Simulation summary

compound; symmetry; system; method; remark; result
Sr5Se4Te; #87; antimony on the selenium site, 1 of 16 replaced; DFT-HSE06; -; "lattice constant a 10.09 Å; lattice constant c 6.403 Å; mean distance from the doped site to its 6 nearest neighbours 3.297 Å; change in volume per atom 1.240 %"
Ga2Al9InP6Sb6; Pm; far pair; CHGNet 0.3.0 (machine-learned potential); -; interaction energy of the pair (negative for attraction) 0.007 eV
HfTiTe4; P2/m; In substituting for Hf, 1 in 4; r²SCAN+rVV10; -; density of states within about 0.4 eV of the Fermi level 0.341 states/eV per atom
HfZrN2; #187; -; AM05; -; density of states within about 0.4 eV of the Fermi level 0.257 states/eV per atom
MgLa2Al7; #115; lead on the aluminum site (site 2 of 5), 1 of 28 replaced; DFT-HSE06; -; substitution energy 0.99 eV
(100) La2Pd2Cu surface; #71; 9.1 Å thick film; HISS+SOC; doubtful: it includes the strain energy of another functional's geometry; surface energy 1.07 J/m2
(001) Ti6CO2 surface; #58; 8.9 Å thick film; DFT-PBEsol; -; surface energy 2.14 J/m2
TaRuRhGe; -; (100) film, about 8 Å thick, with Co for the outermost Rh; DFT-r2SCAN; -; density of states within about 0.2 eV of the Fermi level 0.509 states/eV per atom